Formula; Space group; System; Theory; Remark; Result
3C-SiC; F-43m; +1.5% biaxial strain in the (111) plane; PET-OMAD-S (machine-learned potential); -; "E_strain 7.871 meV/atom; mean in-plane normal stress in the tension-positive convention 7.890 GPa"
Al2GaIn3N6; Cm; ε_biax = +2.4% in the (001) plane, all other strains zero; MACE-MPA-0 (machine-learned potential); -; "E_strain 13.80 meV/atom; mean in-plane normal stress in the tension-positive convention 6.640 GPa"
cubic TiBaO3; -; uniaxially strained by -3.6% along [111], zero transverse strain; rigid-ion Morse (force field); -; "E_strain 18.58 meV/atom; axial stress under uniaxial loading (tensile positive) -13.29 GPa"
trigonal Te; P3221; -3% uniaxial strain along [1-100]; DFT-LDA; -; "E_strain 3.207 meV/atom; axial stress under uniaxial loading (tensile positive) -1.085 GPa"
SnO2; I4/m; uniaxially strained by +0.8% along [001]; rigid-ion Morse (force field); -; "E_strain 0.843 meV/atom; axial stress under uniaxial loading (tensile positive) 2.245 GPa"
SnZrSe4; -; freestanding sheet, in-plane strain: +1.5%, biaxial; DFT (PBEsol); -; "E_strain 4.268 meV/atom; mean in-plane 2D stress (positive = tensile) 1.046 N/m"
In5GaN6; P3m1; +0.5% uniaxial strain along [0001]; PET-MAD-S 1.6 (machine-learned potential); -; "E_strain 0.242 meV/atom; axial stress under uniaxial loading (tensile positive) 1.020 GPa"
layered MnLi2O3; C2/m; -1.5% biaxial strain parallel to (001); MACE-MPA-0 (machine-learned potential); -; "E_strain 4.259 meV/atom; mean in-plane normal stress in the tension-positive convention -5.390 GPa"
In6HgAg; P-6m2; -1.5% biaxial strain parallel to (0001); PET-MAD-S 1.6 (machine-learned potential); doubtful: it relaxed to a cell whose proportions differ from the given one's by over 8%; "E_strain 1.613 meV/atom; mean in-plane normal stress in the tension-positive convention -0.805 GPa"
Ti2PbSrO6; I-42m; +0.5% biaxial strain parallel to (001); PET-OMAD-S (machine-learned potential); -; "E_strain 0.433 meV/atom; mean in-plane normal stress in the tension-positive convention 1.299 GPa"
Nb4TaHfN6; Pm; uniaxially strained by -1.2% along [010]; PET-OMAD-S (machine-learned potential); -; "E_strain 1.826 meV/atom; axial stress under uniaxial loading (tensile positive) -4.762 GPa"
ScTaO4; Cmmm; -1.6% biaxial strain in the (001) plane; MACE-MPA-0+D3(BJ) (machine-learned potential); -; "E_strain 7.145 meV/atom; mean in-plane normal stress in the tension-positive convention -6.097 GPa"
ordered CdSe0.5Te0.5; Pmn2_1; shear strain of +4.5% between the [001] and [100] directions; DFT (PBEsol); -; "E_strain 2.359 meV/atom; σ_shear 0.537 GPa"
NbNa3O8; I-42m; +1% biaxial strain parallel to (001); DFT (PBE); -; "E_strain 0.815 meV/atom; mean in-plane normal stress in the tension-positive convention 1.125 GPa"
ordered Hf0.5Zr0.5Se5; -; freestanding sheet, in-plane strain: +1%, biaxial; r2SCAN+SOC; -; "E_strain 1.873 meV/atom; mean in-plane 2D stress (positive = tensile) 0.810 N/m"
HfSiO4; P-6m2; -2% biaxial strain in the (10-10) plane; r2SCAN+D3(BJ)-ATM; -; "E_strain 6.375 meV/atom; mean in-plane normal stress in the tension-positive convention -2.138 GPa"
WNbSi4; C2/m; +0.75% biaxial strain parallel to (100); PET-OMat-S (machine-learned potential); -; "E_strain 2.401 meV/atom; mean in-plane normal stress in the tension-positive convention 3.354 GPa"
GeSiN2O; Cm; uniaxially strained by +1.5% along [010]; DFT (PBE); -; "E_strain 1.849 meV/atom; axial stress under uniaxial loading (tensile positive) 3.197 GPa"
La3Sc3Tl2C2; P-4m2; +3% biaxial strain in the (001) plane, other dimensions held; DFT (PBEsol); -; "E_strain 18.69 meV/atom; mean in-plane normal stress in the tension-positive convention 4.205 GPa"
Bi2PbMg; P4/mmm; -2.4% biaxial strain parallel to (001); DFT (PBEsol); doubtful; E_strain 6.691 meV/atom
CaCl2; Fm-3m; +2% biaxial strain parallel to (001); AM05; -; "E_strain 5.377 meV/atom; mean in-plane normal stress in the tension-positive convention 1.830 GPa"
FeGa3; P42/mnm; +2.4% biaxial strain in the (001) plane, other dimensions held; r2SCAN meta-GGA; -; "E_strain 14.78 meV/atom; mean in-plane normal stress in the tension-positive convention 6.192 GPa"
InSbSeTe2; R3m; uniaxially strained by +0.75% along [1-100]; PET-OMat-S+D3(BJ) (machine-learned potential); -; "E_strain 0.196 meV/atom; axial stress under uniaxial loading (tensile positive) 0.316 GPa"
NbNaO3; Amm2; uniaxially strained by -3% along [010], zero transverse strain; DFT (PBE); -; "E_strain 8.934 meV/atom; axial stress under uniaxial loading (tensile positive) -7.822 GPa"